Compound  System  Method  Remark  Result
amorphous In-Ga-Zn-O (In:Ga:Zn = 4:1:1)  Ga atom (bonded to 4 O; 3.91 Å from the defect) at interstitial H (charge -1; as H on metal; nearest metals Zn at 1.6 Å, In at 2.4 Å, Ga at 2.9 Å, In at 3.0 Å and In at 3.0 Å)  DFT (r2SCAN)  such values missed their lab check; a learned potential made the glass; usually not the lowest form at this charge  ⁷¹Ga quadrupolar coupling constant C_Q -16.5 MHz; η (EFG) 0.34
amorphous Ga-Zn-O with Ga:Zn = 2:1  Ga atom (bonded to 5 O; to 4 O without the defect; 3.71 Å from the defect) at interstitial H (charge -1; as H on metal; nearest metals Ga at 1.5 Å, Ga at 2.6 Å, Ga at 2.8 Å, Ga at 3.1 Å and Zn at 3.1 Å)  DFT (r2SCAN)  such values missed their lab check; a learned potential made the glass; usually not the lowest form at this charge; includes a lasting rearrangement of the glass  ⁷¹Ga quadrupolar coupling constant C_Q -7.6 MHz; η (EFG) 0.73
amorphous In-Ga oxide (In:Ga = 1:2)  Ga atom (bonded to 4 O at 1.79 to 1.89 Å), defect-free, quenched sample 7  LAK on r2SCAN geometries  such values missed their lab check; a learned potential made the glass  ⁷¹Ga quadrupolar coupling constant C_Q -15.2 MHz
Ga2O3 (amorphous)  Ga atom (bonded to 6 O at 1.87 to 2.07 Å), defect-free, quenched sample 6  r2SCAN with semicore states  such values missed their lab check; a learned potential made the glass  ⁷¹Ga quadrupolar coupling constant C_Q -11.7 MHz
amorphous Ga-Zn-O with Ga:Zn = 5:1  Ga atom (bonded to 4 O; 2.90 Å from the defect) at an O vacancy holding one H (charge -1; as H on metal; the missing O was bonded to 2 Ga and 1 Zn; nearest metals Ga at 1.6 Å, Ga at 1.6 Å, Zn at 2.3 Å, Ga at 2.9 Å and Ga at 3.1 Å)  HSE06 on r2SCAN geometries  such values missed their lab check; a learned potential made the glass; metals trap two of the electrons  ⁷¹Ga quadrupolar coupling constant C_Q 16.3 MHz
amorphous In-Ga-Zn-O (In:Ga:Zn = 1:3:2)  Ga atom (bonded to 4 O; 3.52 Å from the defect) at an O vacancy with one H 3.6 Å away (charge -1; as H on metal; the missing O was bonded to 1 Ga and 3 Zn; the metals nearest to the vacant site are Zn at 1.2 Å, Ga at 1.6 Å, Zn at 2.4 Å, Ga at 3.0 Å and Ga at 3.5 Å)  HSE06 on r2SCAN geometries  such values missed their lab check; a learned potential made the glass; metals trap two of the electrons, and in HSE06 such forms are almost never as stable as charge +1  ⁷¹Ga quadrupolar coupling constant C_Q 21.2 MHz
amorphous In-Ga-Zn-O (In:Ga:Zn = 2:3:1)  Ga atom (bonded to 5 O; to 4 O without the defect; 2.49 Å from the defect) at interstitial H (charge -1; as a hydroxyl; nearest metals In at 2.3 Å, Ga at 2.5 Å, Ga at 2.6 Å, Ga at 2.7 Å and Zn at 3.0 Å)  HSE06 on r2SCAN geometries  such values missed their lab check; a learned potential made the glass; metals trap two of the electrons, and in HSE06 such forms are almost never as stable as charge +1; includes a lasting rearrangement of the glass  ⁷¹Ga quadrupolar coupling constant C_Q -8.5 MHz
amorphous In-Ga-Zn oxide (In:Ga:Zn = 1:4:1)  Ga atom (bonded to 4 O; 2.85 Å from the defect) at interstitial H (charge +1; as a hydroxyl; nearest metals Ga at 2.4 Å, In at 2.8 Å, Ga at 2.8 Å, Ga at 3.0 Å and In at 3.1 Å)  HSE06 on r2SCAN geometries  such values missed their lab check; a learned potential made the glass; the sign means little, as η is near 1  ⁷¹Ga quadrupolar coupling constant C_Q 9.5 MHz